TlCrF6 (R-3), biaxial ε_∥ = -0.75%, (0001) plane | hybrid DFT (HSE06) | largest atomic spin magnetic moment: 2.561 Bohr magnetons
Hf2ZrTi3Sn3 (Amm2) | BEEF-vdW | near-Fermi-level density of states (DOS, window half-width ≈ 0.2 eV): 0.621 states/eV per atom
VSiO2 (R-3m) | r2SCAN+rVV10 | calculated electronic band gap: 0.0 eV
InGa4AlP6 (Pmm2), +1% uniaxial strain along [001] | DFT (PBEsol) | average volume per atom: 21 Å³/atom
ordered ZrAs0.25P0.75 (Pm-3m), at the lattice parameters of Am4AsP3 | DFT (r2SCAN) | calculated electronic band gap: 0.0 eV
Cs4BiSbO5 (Cm) | DFT (r2SCAN) | threshold energy for strong absorption (10 per micrometer): 3.221 eV | reflectivity at 589 nm: 10.69 % | refractive index n (λ = 589 nm): 1.972 | k (589 nm): 0.000 | refractive index n (λ = 193 nm): 1.836 | k (193 nm): 0.722
Mg4ZnS5 (R3m) | hybrid DFT (HSE06) | a: 3.964 Å | lattice parameter c: 48.65 Å | theoretical density: 2.430 g/cm³ | nearest-neighbor distance averaged over all atoms: 2.416 Å | shortest S–neighbor distance in the first coordination shell: 2.349 Å | maximum first-shell bond length around sulfur: 2.452 Å
Pt2RuNiSi4 (Pm) | MACE-MPA-0 (machine-learned potential) | average volume per atom: 14 Å³/atom
NiSn2Bi (P21/m) | DFT (PBEsol) | theoretical density: 9.470 g/cm³ | nearest-neighbor distance averaged over all atoms: 2.741 Å | a: 3.859 Å | unit cell dimension b: 8.235 Å | lattice parameter c: 5.861 Å | β angle of the conventional unit cell: 108.0 °
4H-Ge, under +4.5% shear between [11-20] and [1-100] | DFT (PBEsol) (remark: doubtful: the k-mesh, or the interpolation on it, may be too coarse) | reflectivity at 589 nm: 48.70 % | refractive index n (λ = 589 nm): 4.812; vs experiment: unstrained Ge (diamond, Fd-3m): refractive index = 4 (298 K)
In4Ga2P3As3 (P-4m2) | SG4 | elastic constant C13: 52.26 GPa | elastic constant C33: 97.21 GPa | elastic constant C44: 41.75 GPa | isotropic Poisson ratio (VRH): 0.290 | Vickers hardness predicted by an empirical model: 4.922 GPa | polycrystalline longitudinal elastic wave velocity v_l: 4.634 km s⁻¹
Zr2Ti4FeAs2 (Amm2), on the lattice of Hf4Zr2FeAs2 | hybrid DFT (HSE06) | near-Fermi-level density of states (DOS, window half-width ≈ 0.2 eV): 0.641 states/eV per atom
Sn2PtS6 (C2/m), (001) in-plane biaxial strain of -1.5%, no out-of-plane cell relaxation | vdW-DF-cx | calculated electronic band gap: 1.4 eV
CdHgZn2S4 (Pm) | Stillinger-Weber (force field) | average volume per atom: 22 Å³/atom
SnCd2HgS4 (I-42m) | MN15 | calculated minimum direct energy gap: 3.495 eV | median optical transition energy: 7.217 eV
MgSnSeTe (P63mc) | rev-vdW-DF2 | average volume per atom: 31 Å³/atom
CsTl2TaSe4 (I-42m) | DFT (r2SCAN) | elastic-constant Debye temperature T_D: 103.6 K
Sr2Bi2O7 (C2/m) | DFT (r2SCAN) (remark: doubtful) | m_h* (harmonic average over directions): 2.759 mₑ
B2NSb, two-dimensional structure, +2.25% in-plane biaxial strain | PBE0@PBE | conduction band minimum below the vacuum level: 3.7 eV
Hf2Si (Pnma) | DFT (PBEsol) | average volume per atom: 19 Å³/atom
Cr5B3 (I4/mcm), biaxial ε_∥ = +1.5%, (001) plane | hybrid DFT (HSE06) | near-Fermi-level density of states (DOS, window half-width ≈ 0.4 eV): 0.523 states/eV per atom | energy relative to the unstrained structure: 8.180 meV atom⁻¹ | average in-plane normal stress (+ tensile, − compressive): 9.650 GPa
ordered MgSn0.5Si0.5N2 (I-42m), uniaxial ε_[001] = +1%, ε_⊥ = 0 | hybrid DFT (HSE06) | calculated electronic band gap: 2.7 eV
ordered In0.75Al0.25P0.5Sb0.5 (Cm) | PET-MAD-S 1.6 (machine-learned potential) | polycrystalline longitudinal elastic wave velocity v_l: 4.300 km s⁻¹ | speed of sound (shear waves, polycrystal): 2.350 km s⁻¹ | elastic-constant Debye temperature T_D: 255.5 K
BaLaBiZrO6 (R3) | SevenNet-0 (machine-learned potential) | average volume per atom: 17 Å³/atom